Calculated properties

compound  space group  case  method  remark  result
HfO2 (amorphous, surface OH: 6.7 nm⁻²)  -  band of the Hf-O stretch of OH bonded to two Hf (the higher in wavenumber of 2 such; 2 modes per cell) at the reacting site after the step O-HfCl3* + H2O → O-HfCl2(OH)* + HCl (earlier: HfCl4 binds at O-H and loses Cl as HCl), 1.2 nm² supercell  rev-vdW-DF2  such values missed their lab check in r2SCAN+rVV10; one small patch, and a learned potential made the glass; the product may have lower forms; less sure, as it couples to atoms that were held  harmonic vibrational frequency (intensity-weighted average) 511 cm-1
(101)-oriented alpha-cristobalite SiO2 with 4.9 Q3 Si-OH surface sites per nm²  -  band of the umbrella of CH3 bonded to Ga (2 modes per cell) at the reacting site after the step O-SiMe3* + GaMe3 → O-GaMe2* + SiMe4 (earlier: SiMe3(NMe2) binds at O-H and loses NMe2 as HNMe2), 1.6 nm² supercell  rev-vdW-DF2  such values missed their lab check in r2SCAN+rVV10; the product may have lower forms  harmonic vibrational frequency (intensity-weighted average) 1198 cm-1
Ru(0001) covered by a quarter monolayer of hcp-hollow O in a (2×2) structure  -  band of the C-H stretch of CH3 bonded to N (the higher in wavenumber of 2 such; one mode per cell) at the reacting site after the step SiMe3(NMe2) → SiMe3* + NMe2*, 1.0 nm² supercell  PBEsol  such values missed their lab check in r2SCAN+rVV10; the product may have lower forms  ω_harm 2896 cm-1
α-quartz GeO2  P3121  B on Ge's site, charge -1, C2 symmetry, local vibrational mode: the 3rd highest of 4, in a phonon gap  HSE06 at r2SCAN's lattice  its lab check passed, but had no case like this  harmonic vibrational wavenumber 793 cm-1
otherwise H-covered Si(111)  -  gain peak (mostly the symmetric Si-H stretch of SiH3 bonded to Si) in the infrared difference spectrum (after less before, reacting groups only, field normal to the surface, 20 cm-1 line width) of the step Si2H6(g) → SiH3* + SiH3* (at two neighbouring top atoms (bare Si and bare Si)), 1.2 nm² cell  r2SCAN+rVV10  the product may have lower forms  ω_harm 2200 cm-1
zinc-blende gallium arsenide  F-43m  boron-zinc pair (B_Ga–Zn_Ga), charge -1, Cs symmetry, local vibrational mode: the 2nd highest of 3  r2SCAN  -  harmonic vibrational wavenumber 485 cm-1; harmonic frequency calculated in the 64-atom host supercell with one k-point 494 cm-1; harmonic wavenumber ν̃ after ¹¹B → ¹⁰B isotope substitution of the defect boron atom 507 cm-1
β-Si3N4(0001) with NH2 and NH coverages of 6.0 and 6.0 nm⁻²  -  band of the C-C stretch of CH bonded to two C and Ru (mixed with the bend of CH bonded to two C and Ru; the higher in wavenumber of 2 such; one mode per cell) at the reacting site after the step Ru(chd)(CO)3 → Ru(chd)(CO)2* + CO (chd = 1,3-cyclohexadiene), 1.5 nm² supercell  r2SCAN+rVV10  such values missed their lab check in r2SCAN+rVV10; the product may have lower forms  ω_harm 1459 cm-1; harmonic frequency of the deuterated isotopologue (D replacing H) 1420 cm-1
bare Al(111) surface  -  band of the antisymmetric C-H stretch of CH3 bonded to Si (the higher in wavenumber of 2 such; 2 modes per cell) at the reacting site after the step SiMe3(NMe2) → SiMe3* + NMe2*, 1.1 nm² supercell  PBEsol  such values missed their lab check in r2SCAN+rVV10; the product may have lower forms  harmonic vibrational frequency (intensity-weighted average) 3044 cm-1
C-type yttrium oxide  -  nitrogen-silicon pair (N_O–Si_Y), charge -2, C1 symmetry, local vibrational mode: the highest of 3, mainly a stretch of Si-N  PBEsol at r2SCAN's lattice  its lab check passed, but had no case like this  harmonic vibrational wavenumber 835 cm-1
(0001)-oriented α-Al2O3 with a hydroxylated surface (15.3 bridging OH sites/nm²)  -  band of the O-H stretch of OH bonded to two Al (the higher in wavenumber of 2 such; 2 modes per cell) at the reacting site before the step O-H* + HfBr4 → O-HfBr3* + HBr, 1.4 nm² supercell  rev-vdW-DF2  such values missed their lab check in r2SCAN+rVV10  harmonic vibrational frequency (intensity-weighted average) 3732 cm-1
hexagonal La2O3  P-3m1  N on O's site next to Si on La's site, charge +3, at a 4-fold site of O, C1 symmetry, local vibrational mode: the 3rd highest of 5, mainly a stretch of O-Si  RPBE at r2SCAN's lattice  its lab check passed, but had no case like this  harmonic vibrational wavenumber 829 cm-1
bare W(110)  -  band of the rock of CH3 bonded to Si and W (the lower in wavenumber of 2 such; 3 modes per cell) at the reacting site after the step SiMe3(NMe2) → SiMe3* + NMe2*, 1.1 nm² cell  PBEsol  such values missed their lab check in r2SCAN+rVV10; the product may have lower forms  harmonic vibrational frequency (intensity-weighted average) 719 cm-1
4H-silicon carbide  -  beryllium-fluorine pair (Be_Si–F_i), 4H polytype, charge -1, C1 symmetry, local vibrational mode: the highest of 5, mainly a stretch of C-F  RPBE at r2SCAN's lattice  may lie within the host's longitudinal optical band  harmonic vibrational wavenumber 951 cm-1
bare Mo(110) surface  -  band of the symmetric C-H stretch of CH3 bonded to C (one mode per cell) at the reacting site after the step ZnEt2 → ZnEt* + Et*, 1.1 nm² supercell  rev-vdW-DF2  such values missed their lab check in r2SCAN+rVV10; the product may have lower forms  ω_harm 2892 cm-1
(111) surface of TiN with every site of the next N layer taken by NH  -  band of the Mo-Cl stretch of Cl bonded to Mo (mixed with the antisymmetric Ti-N stretch of N bonded to Mo and three Ti; one mode per cell) at the reacting site after the step N-H* + MoO2Cl2 → N-MoO2Cl* + HCl, 0.9 nm² supercell  PBEsol  such values missed their lab check in r2SCAN+rVV10; an idealized termination; the product may have lower forms  ω_harm 377 cm-1
bare Ge(001) slab with the (2×1) reconstruction  -  band of the rock of AsH2 bonded to Ge (one mode per cell) at the reacting site after the step AsH3(g) → AsH2* + H* (at the two atoms of one dimer (bare Ge and bare Ge)), 2.6 nm² supercell  rev-vdW-DF2  the product may have lower forms  ω_harm 584 cm-1